Computed values

Cu (space group Fm-3m), adsorbed B* on the (111) facet, unreconstructed vicinal (557) surface, close-packed A-type steps (square microfacet), terrace width 12.4 Å, one B per 7.6 Å of step length, B at a mid-terrace fcc hollow site, bound to 3 terrace Cu atoms / r2SCAN+rVV10 on rescaled PBEsol geometries (remark: not checked against measurements) / energy relative to the most stable terrace site 0.00 eV
Rh (space group Fm-3m), adsorbed H* on the (111) facet, vicinal (332) face without reconstruction, 12.3 Å terraces separated by close-packed B ledges (triangular microfacets), one hydrogen atom per 8.0 Å of ledge, H occupying an hcp hollow at the ledge and bonding to 1 ledge and 2 terrace Rh / DFT-PBEsol (remark: not checked against measurements) / energy relative to the most stable terrace site 0.08 eV